Calculated properties

Q: What does LAK on r²SCAN geometries give for a Ga atom (bonded to 4 O; 3.09 Å from the defect) at interstitial H (charge +1; as a hydroxyl; nearest metals In at 2.5 Å, Ga at 2.5 Å, Ga at 2.7 Å, Ga at 3.1 Å and Ga at 3.1 Å) in amorphous In-Ga-O with In:Ga = 1:1 (remark: such values missed their lab check; a learned potential made the glass; includes a lasting rearrangement of the glass)?
A: The ⁷¹Ga quadrupole coupling constant (C_Q) is 17.4 MHz.

Q: What does DFT-r2SCAN give for Zn2SnO4 (P4122) with 25% of the Sn sites occupied by W (3.1×10²¹ cm⁻³) (periodic dopants in the neutral charge state, lattice vectors of the r2SCAN-relaxed undoped host) (remark: not checked against measurements; dopant states pin the Fermi level, so the carrier count is an estimate)?
A: The spin–orbit coupling (SOC) contribution to the Fermi level position above the conduction band bottom for rigid-band filling of the pure host to the same electron density is 0.000 eV.

Q: What does DD-r²SCAN give for a sodium-on-calcium substitution neighboring an interstitial hydrogen atom (Na_Ca–H_i) in cubic calcium fluoride (ground-state structure at each charge state q) (remark: not checked against measurements)?
A: The defect relaxation volume for q = 0 is 3.6 Å3, the minimum dE_f/dε over defect orientations for biaxial tensile strain in the (001) plane, charge state 0 is -69 meV/%, the maximum dE_f/dε over defect orientations for biaxial tensile strain in the (001) plane, charge state 0 is -11 meV/%, the strain derivative of the defect formation energy for uniaxial stress along [110] (tensile strain positive), charge state 0, minimum over defect orientations is -48 meV/% and the maximum ∂E_form/∂ε over orientations, uniaxial tension along [110] with lateral relaxation, charge state 0 is 10 meV/%.

Q: What does r²SCAN+rVV10 give for an N atom (in C10H24N3W; bonded to C and W) of the adsorbed product of the step O-H* + W(NtBu)2(NMe2)2 → O-W(NtBu)2(NMe2)* + HNMe2 on hydroxylated m-HfO2(-111) with terminal and bridging OH coverages of 2.3 and 2.3 nm⁻² (adsorption density 0.76 nm⁻²) (remark: the product may have lower forms)?
A: The bond length d(N-C) is 1.44 angstrom, the bond length d(N-W) is 1.75 angstrom and the vertical distance above the highest heavy atom of the adsorbate-free surface is 2.4 angstrom.

Q: What does optB88-vdW on rev-vdW-DF2 geometries give for an ordered monolayer of the carboxylic acid C9H18O2 (R-COOH → RCOO* + ½ H2, R = octyl) on clean Pd(111) (packing density 3.81 molecules/nm², 1 per supercell) (remark: not checked against measurements; r2SCAN+rVV10's magnetism here may be an artefact; noisy by about 0.05 eV)?
A: The work function of the unfunctionalized surface is 5.59 eV.

Q: What does PW6B95-D3(BJ)//ωB97X-D3(BJ) give for the gas-phase abstraction Rh(cod)Cp + F → Rh(cyclo[CH2CH2CHCHCH2CHCHCH])Cp + HF (cod: 1,5-cyclooctadiene) (remark: the same calculation in ωB97M-V missed its lab check on transition metals' reaction enthalpies)?
A: The molar reaction enthalpy Δ_rH at T = 298 K is -198.5 kJ mol⁻¹.

Q: What does RPBE//rev-vdW-DF2 give for the reaction Ni(CH2CHCH2)(Cp)* → Ni(CH2CHCH2)* + (Cp)* on Ni/Si-terminated NiSi(111) precovered with 2.6 H per nm² (1.16 nm² cell) (remark: the barrier may be too high, as the path starts above the reactants' lowest state; the layer rearranges into a higher form than its reference, and a lower one may exist; the clean surface was searched harder than the layer; DFT didn't follow the whole path; the clean surface's value is doubtful)?
A: The ΔΔE_TS (covered − clean, each vs. gas phase) is 0.94 eV.

Q: What does DFT-r2SCAN give for cadmium diffusing interstitially in tantalum hemicarbide in P-3m1?
A: The Bader charge of Cd in the lowest-energy configuration is -0.62 e, the μ(Cd) in the lowest-energy state is 0 Bohr magnetons, the defect relaxation volume in the ground state is 20.4 Å3, the nearest cadmium-tantalum separation in the lowest-energy state is 2.46 angstrom and the nearest cadmium-carbon separation in the lowest-energy state is 2.59 angstrom.

Task: estimate the DFT-HSE06 result for N on O's site next to a vacancy of O in beta-Ga2O3 in C2/m (on the O site with 4 Ga neighbours at a mean 2.01 Å and the O site with 4 Ga neighbours at a mean 2.01 Å, net spin 1 μB at charge +2 and 0 μB at charge +1, in a metastable form at charge +2) (remark: such energies were too low in their lab check).
Answer: classical (Franck-Condon) emission energy for radiative electron capture at charge +2 1.58 eV

Q: What does ωB97M-V/C-PCM//B3LYP-D4 give for the aqueous-phase reaction SiF3-Si(SiH3)2GeH3 + OH⁻ (Si–Si cleavage, SiGe cluster model) (associative attack at 1 molar etchant, with 3 more water molecules included explicitly) (remark: this method missed its lab check)?
A: The Gibbs energy of activation at 25 °C taken as the largest increase from the reactants or any preceding minimum is 48.8 kJ mol⁻¹ and the log₁₀(k_TST/s⁻¹) per bond (25 °C, [etchant] = 1 M) is 4.2.

Q: What does r²SCAN+rVV10 give for a rhenium-on-cadmium substitution (ReCd) in wurtzite cadmium selenide in P63mc (remark: this charge state isn't settled)?
A: The Bader charge of the Re atom in charge state +2 is 0.97 e.

Task: estimate the HISS result for N on As's site next to a vacancy of As in zinc-blende GaAs in F-43m (net spin 1 μB at charge 0 and 0 μB at charge -1, in a metastable form at charge 0) (remark: one charge is never the lowest (negative U); one vibration describes it poorly; from an extrapolated curve; such barriers missed their lab check, and real ones can be far lower).
Answer: classical hole trapping barrier from configuration-coordinate potential energy curves, defect charge -1 before capture 0.12 eV

Task: estimate the DFT-r2SCAN result for interstitial H near the interface of GeO2 on Ge(110) (1.8 Å into the amorphous GeO2 from interface 2, bonded to 1 O at charge +1, bonded to 1 O at charge -1) (remark: one site in one model; the H stays a proton, with its electrons on the stack's own atoms; its depth differs with its charge; the same calculation in HSE06 missed its lab check).
Answer: U_eff (q = 0) -0.39 eV

Task: estimate the DFT-HSE06 result for a regular O atom near the interface of Al2O3 on cation-terminated In0.5Ga0.5As(001) (0.8 Å into the amorphous Al2O3 from interface 2, the lower cation-terminated (001) face of In0.5Ga0.5As against Al2O3, total charge +1, reaction: H in a bond of the channel → H on the interface's O) (remark: one path at one site in one model; the bonds that change differ from those named; not checked against measurements).
Answer: forward activation energy 0.95 eV

Task: estimate the r²SCAN molecular dynamics result for the In recoil in InGaAs2 (near-[001] kick (about 3° off) in CuAu-ordered zinc blende, 144-atom cell, T = 0 K, struck atom bonded to 4 As, 50° from the nearest bond, line passing 2.0 Å from the As atom 1.7 Å ahead).
Answer: maximum kinetic energy of any atom other than the PKA at a recoil energy of 18.8 eV 3.2 eV and maximum kinetic energy of any atom other than the PKA at a recoil energy of 20.6 eV 4.4 eV

Q: What does r²SCAN+rVV10 give for the reaction S(g) → S(surface) on initially bare Ag(111), after adsorbing 1.2 S per nm² (0.86 nm² cell) (remark: this method missed its lab check)?
A: The mean ΔE_rxn from zero up to this coverage is -3.93 eV.

Task: estimate the B3LYP-D4/C-PCM with no outer waters result for [ReO3(C2H4NO2)(H2O)] in aqueous solution (distorted octahedral, singlet, ligand bound by 1 amine N and 1 carboxyl O; ligand, in any protonation state: glycinate).
Answer: length of the O–H bond to the most positive H atom 0.972 angstrom, zero-point energy 278.0 kJ mol⁻¹ and coordination number of the Re center 6

Q: What does DFT-PBEsol give for an interstitial cobalt atom (Co_i) in alpha-quartz germanium dioxide in P3121 (in the most stable geometry along its diffusion pathway) (remark: a rival form or path lies close; not checked against measurements)?
A: The relaxation volume for q = +2, E_F at the VBM is 7.8 Å3 and the V_rel (q = +2, E_F = CBM) is 17.8 Å3.

Task: estimate the DFT-HSE06 result for C interstitial near the nitrided SiO2/4H-SiC interface on the polar faces (0.6 Å into the amorphous SiO2 from interface 2, the C face, (000-1), of 4H-SiC against nitrided SiO2, bonded to 1 N + 1 O + 1 Si at charge +2, bonded to 1 N + 1 O + 2 Si at charge -2) (remark: one site in one model; includes a wider rearrangement of the stack; this method missed its lab check).
Answer: thermodynamic charge-state transition energy (0/-1) measured from the valence band top of 4H-SiC 2.97 eV, 0/-1 charge-transition level with respect to the 4H-SiC CBM, positive below it 0.16 eV, (0/-1) charge transition level above the VBM of amorphous SiO2 5.24 eV and energy from the 0/-1 transition level up to the amorphous SiO2 CBM 2.23 eV

Task: estimate the LAK on r²SCAN geometries result for an O atom (bonded to 2 Ga and 1 Zn; 3.09 Å from the defect) at an O vacancy (charge +2; the missing O was bonded to 2 Ga and 1 Zn; nearest metals Ga at 2.3 Å, Zn at 2.3 Å, Ga at 2.4 Å, Ga at 3.1 Å and Ga at 3.4 Å) in amorphous Ga-Zn-O with Ga:Zn = 2:1 (remark: such values missed their lab check; a learned potential made the glass).
Answer: C_Q(¹⁷O) -5.22 MHz

Q: What does harmonic transition-state theory on r²SCAN+rVV10//rev-vdW-DF2 give for the reaction Al(C2H5)* + H* → Al* + C2H6* on Al/Cu-terminated θ-CuAl2(101) (remark: the same calculation in rev-vdW-DF2 missed its lab check on barriers)?
A: The log10 of the site-normalized forward rate constant in s⁻¹ at unit coverages, 200 °C is -4.2, the log10 of the site-normalized forward rate constant in s⁻¹ at unit coverages, 300 °C is -1.2, the log10 of the site-normalized forward rate constant in s⁻¹ at unit coverages, 400 °C is 0.9 and the lg(k_rev/s⁻¹) at 300 °C, site-normalised, unit coverages is -1.1.

Q: What does harmonic transition-state theory on optB88-vdW//rev-vdW-DF2 give for the reaction CH3N(C)CHCO* → CH3N(C)CH* + CO* on Co(0001) (remark: the same calculation in rev-vdW-DF2 missed its lab check on barriers)?
A: The log₁₀ of the forward rate constant k_f (s⁻¹) at 200 °C is 5.9, the log₁₀ of the forward rate constant k_f (s⁻¹) at 300 °C is 7.2, the log₁₀ of the forward rate constant k_f (s⁻¹) at 400 °C is 8.1 and the lg(k_rev/s⁻¹) at 300 °C, site-normalised, unit coverages is 4.9.

Task: estimate the r²SCAN + harmonic transition-state theory result for an O vacancy near the interface of orthorhombic HfO2(100) on amorphous SiO2 (0.7 Å into the orthorhombic HfO2 from interface 1, total charge +2, reaction: H in the O vacancy + H on a nearby anion → the vacancy + H2) (remark: one path at one site in one model; only H's modes are counted; no tunnelling; not checked against measurements).
Answer: ratio of forward rate constants for H and D, k_f(H)/k_f(D), at 125 °C 3.1, ratio of forward rate constants for H and D, k_f(H)/k_f(D), at 400 °C 2.2, kinetic isotope effect on the reverse rate constant, k_H/k_D, at 125 °C 2.4 and kinetic isotope effect on the reverse rate constant, k_H/k_D, at 400 °C 2.0

Task: estimate the harmonic transition-state theory on r²SCAN+rVV10//rev-vdW-DF2 result for the reaction Hf(NH2)Br3* + H* → Hf(NH2)Br2* + HBr* on Hf/N-terminated HfN(100) (remark: the same calculation in rev-vdW-DF2 missed its lab check on barriers; a lower path, on which other bonds change too, may exist; freeing the products takes more than this barrier; a reactant or product has no intact minimum).
Answer: log10 of the site-normalized forward rate constant in s⁻¹ at unit coverages, 200 °C -24.6, log10 of the site-normalized forward rate constant in s⁻¹ at unit coverages, 300 °C -17.9 and log10 of the site-normalized forward rate constant in s⁻¹ at unit coverages, 400 °C -13.2

Task: estimate the r²SCAN+rVV10 result for the band of the O-H stretch of OH bonded to Si (2 modes per cell) at the reacting site after the step Ga-O-H* + HfCl4 → Ga-O-HfCl3* + HCl (earlier: GaMe3 binds at O-H and loses Me as CH4, then H2O replaces the grafted group's Me with OH, releasing CH4 (twice)) on α-cristobalite SiO2(101) with a single-silanol density of 4.9 nm⁻² (cell area 1.6 nm²) (remark: such values missed their lab check in r2SCAN+rVV10; the product may have lower forms).
Answer: min. harmonic freq. in the band 3808 cm^-1, maximum harmonic wavenumber among the band's modes 3818 cm^-1, ν̃_harm (E ⊥ surface) 3816 cm^-1 and infrared absorption wavenumber (harmonic approx., in-plane field) 3810 cm^-1

Q: What does DFT-r2SCAN give for a Ga atom (bonded to 4 O; 3.76 Å from the defect) at interstitial H (charge -1; as a hydroxyl; nearest metals Zn at 2.5 Å, Zn at 2.5 Å, Ga at 2.6 Å, Ga at 2.6 Å and Ga at 2.9 Å) in amorphous In-Ga-Zn-O (In:Ga:Zn = 1:2:1) (remark: not checked against measurements; a learned potential made the glass; metals trap two of the electrons, and in HSE06 such forms are almost never as stable as charge +1; includes a lasting rearrangement of the glass; without the cell's charged background, about 0.2 eV higher per unit of positive charge; with the core hole its sign may differ)?
A: The Ga 1s BE shift (initial state only) vs. mean Ga BE of the defect-free film is 0.03 eV and the initial-state ΔBE(Ga 1s) vs. the same atom without the defect is 0.12 eV.

Q: What does ωB97X-D3(BJ) give for the protolytic elimination of HI from SiH2IOCH3 + CH3OH to form SiH2(OCH3)2 in the gas phase?
A: The entropy change of the reaction at 298 K and 1 bar is -22.5 J/(mol K) and the reaction zero-point energy change ΔE_ZPE is -11.1 kJ mol⁻¹.

Task: estimate the binary-encounter-Bethe (BEB) theory on G0W0 levels//ωB97X-D3(BJ) result for gaseous Te(NHMe)(NEtMe) (name: (ethylmethylamido)(methylamido)tellurium) (remark: this method missed its lab check).
Answer: peak total electron-impact ionisation cross-section 22.9 Å²

Q: What does r²SCAN+rVV10 give for the band of the bend of NH bonded to C and Si (mixed with the antisymmetric deformation of CH3 bonded to C; the higher in wavenumber of 2 such; one mode per cell) at the reacting site before the step O-H* + O-SiH2(NHtBu)* → (O)2SiH2* + tBuNH2 (earlier: SiH2(NHtBu)2 binds at O-H and loses NHtBu as tBuNH2) on amorphous InGaZnO4 with a surface OH density of 6.9 nm⁻² (cell area 1.2 nm²) (remark: such values missed their lab check in r2SCAN+rVV10; one small patch, and a learned potential made the glass)?
A: The band position (harmonic approximation) is 1437 cm^-1.

Task: estimate the DFT-r2SCAN result for an arsenic-on-tellurium substitution neighboring a chlorine-on-tellurium substitution (AsTe–ClTe) in zinc blende cadmium telluride (q = 0).
Answer: net atomic charge from Bader analysis for one Cd atom 2.0 Å from the center of the defect 0.56 e, avg. Bader charge (2 Cd sites, 3.5 Å from defect center) 0.58 e, avg. Bader charge (2 Cd sites, 3.6 Å from defect center) 0.69 e, avg. Bader charge (2 Te sites, 3.8 Å from defect center) -0.59 e, Bader charge of one Cd atom 4.9 Å from the defect center (lower value of the 2 types at that distance) 0.57 e and net Bader charge of one cadmium atom located 4.9 Å from the center of the defect, for the higher-valued of 2 kinds of site there 0.69 e

Q: What does r²SCAN+rVV10 give for an unsupported (010) nanosheet of 12 cation layers taken from the θ polymorph of Al2O3 (C2/m) (bare slab, Miller indices for a 11.8 × 2.9 × 5.6 Å cell) (remark: not checked against measurements; the k-mesh can miss a band edge)?
A: The electron affinity from the bulk CBM, averaged over both surfaces is 2.93 eV.

Task: estimate the DFT-HSE06 result for wurtzite ZnS containing 25 at.% calcium relative to total cations (zero stress, one Zn36Ca12S48 special quasirandom structure (SQS), single-domain) (remark: not checked against measurements; uncertain, as one strain is very soft).
Answer: piezoelectric charge constant d33 22.0 pm/V, piezoelectric charge constant d31 -8.6 pm/V and piezoelectric charge constant d15 -8.4 pm/V